Mo/Cu(111) (single adatom, 3% biaxial tensile strain) by transition-state theory on PBEsol with r²SCAN+rVV10's prefactor (remark: not checked against measurements; only a scale, as the barrier is under 3 kT) -> rate per path of hopping in the easiest direction (25 °C) 6.4e+11 s⁻¹, rate per path of hopping in the easiest direction (100 °C) 7.4e+11 s⁻¹, rate per path of hopping in the easiest direction (250 °C) 8.6e+11 s⁻¹, rate per path of hopping in the easiest direction (400 °C) 9.4e+11 s⁻¹